[r2SCAN meta-GGA] PdSrSi (P2_13, no. 198), (001) facet, film thickness 6.5 Å: workfunction = 3.31 eV
[rMS-RPBEl] Al2In3N2P3 (R3m, no. 160), (11-20) facet, film thickness 3.8 Å: ionization potential = 5.49 eV
[r2SCAN meta-GGA] CaLa3Se4 (Cmmm): density of states within about 0.4 eV of the Fermi energy = 0.511 states/eV per atom
[r2SCAN meta-GGA] Ga4Zn3PtLa2 (P-4m2, no. 115), neutral V_Zn defect (5-fold site), 40-atom host supercell: average outward displacement of the defect's nearest neighbors = -0.143 angstrom, maximum atomic displacement in the host lattice = 0.236 angstrom
[MS0] MnRb2I6 (Fm-3m, no. 225): volume per atom = 41.7 A^3/atom
[DFT (PBEsol)] Ti2IrRh (Cmcm), (001) surface, 6.4 Å film: surface energy σ = 2.41 J m-2
[DFT (PBEsol)] BeCs4AsP (R3m, no. 160): ΔH_f = -0.38 eV/atom
[HSE06 hybrid DFT] Rb2NaMnO4 (P21/m), (010) surface, 14.9 Å film: calculated VBM–CBM gap = 3.24 eV
[PET-OMat-S (machine-learned potential)] GaCo4Fe3 (P4/mmm, no. 123), neutral Ga_Co defect, 32 atoms per supercell, pure elements as reference: E_form = 0.58 eV
[DFT-LDA] In5S8 (I-4m2), Al substituting for In (4-fold site), 1 in 10 (remark: doubtful: it includes the strain energy of another functional's geometry): substitutional energy = -1.11 eV
[HSE06 hybrid DFT] TiNbWN3 (P-6), neutral Nb vacancy, 36-atom cell: density of states within about 0.4 eV of the Fermi energy = 0.120 states/eV per atom
[r2SCAN meta-GGA] RhTaSi (Pnma, no. 62), (100) facet, film thickness 9.5 Å: calculated VBM–CBM gap = 0.00 eV
[DFT-LDA] hcp Mg (P6_3/mmc, no. 194), neutral H_i defect, 36-atom host supercell: density of states within about 0.4 eV of the Fermi energy = 0.333 states/eV per atom
[r2SCAN meta-GGA] ZnPd6Mo (P4/mmm, no. 123), neutral V_Zn defect, 32-atom host supercell: density of states within about 0.4 eV of the Fermi energy = 0.649 states/eV per atom
[r2SCAN meta-GGA] BaPt3Cu2 (P6/mmm), neutral H interstitial, 36-atom cell, from the pure elements: E_form = 0.14 eV
[CAM-B3LYP] RaBiO2I (C2/c), S substituting for O, 1 in 12 (remark: doubtful: the cell isn't fully relaxed): calculated largest energy gap near the Fermi level = 6.514 eV, calculated E_LUMO − E_HOMO = 6.514 eV
[r2SCAN meta-GGA] BaCu2Al3 (Cmcm), Ni substituting for Cu, 1 in 8: substitutional energy = -0.49 eV
[DFT (PBEsol)] Al3Cu2Ag2 (R3m, no. 160), Pd_Cu defect (next to 6 Al and 6 Cu), 1/8 substitution: density of states within about 0.4 eV of the Fermi energy = 0.291 states/eV per atom
[r2SCAN meta-GGA] Zn6TeSe5 (C2, no. 5): median optical transition energy = 4.753 eV, ΔE_mix vs. P6422 ZnTe and P6422 ZnSe = 14.96 meV/atom
[DFT (PBEsol)] AlScLa2O6 (P2_1/c, no. 14), Lu_Sc defect, 1/4 substitution: substitutional energy = 0.74 eV
[HSE12s] ordered TiIn0.8Al0.2 (P4/mmm, no. 123), (110) facet, film thickness 8.3 Å: calculated VBM–CBM gap = 0.00 eV
[HSE06 hybrid DFT] SnGa2Mg3O8 (Cm, no. 8): calculated largest energy gap near the Fermi level = 4.096 eV, calculated E_LUMO − E_HOMO = 4.096 eV
[HISS] SrCaMgP2, (110) film, about 8 Å thick (on the ordered crystal's own axes), with Cd for the outermost Ca: E_vac − E_CBM = 2.56 eV
[TPSSh] SrCaAl2O5 (Cm): calculated VBM–CBM gap = 4.40 eV
[r2SCANh] PbB2Se4 (I422, no. 97), Bi_Se defect, 1/16 substitution: calculated largest energy gap near the Fermi level = 0.959 eV, calculated E_LUMO − E_HOMO = 0.774 eV, total spin moment per cell = 1 μ_B, largest local magnetic moment (spin contribution) = 0.176 μ_B
[HSE06 hybrid DFT] Ba3SiO5 (P-43m), Sb substituting for Si, 1 in 4: substitutional energy = 7.19 eV
[HSE06 hybrid DFT] In7As5Sb2 (C2/m, no. 12), Sn_Sb defect, 1/4 substitution: substitutional energy = 0.25 eV
[r2SCAN meta-GGA] CuNiSb2 (P-3m1, no. 164), (11-20) facet, film thickness 8.1 Å: density of states within about 0.2 eV of the Fermi energy = 0.397 states/eV per atom
[SevenNet-l3i5 (machine-learned potential)] CuAg2Mg4 (R-3m, no. 166), Sn_Mg defect (11-fold site), 1/16 substitution: substitutional energy = -0.17 eV
[optB88-vdW] Sr2AgGa (P21/m), Ba substituting for Sr (next to 4 Ag and 3 Ga), 1 in 16: density of states within about 0.4 eV of the Fermi energy = 0.719 states/eV per atom
[TPSS] SnLiAs (R-3m, no. 166), neutral Sn_As defect, 24 atoms per supercell, pure elements as reference (remark: doubtful): E_form = 1.10 eV
[BEEF-vdW] SrCaTi2O6 (I-42m), (100) surface, 8.1 Å film: E_vac − E_CBM = 3.97 eV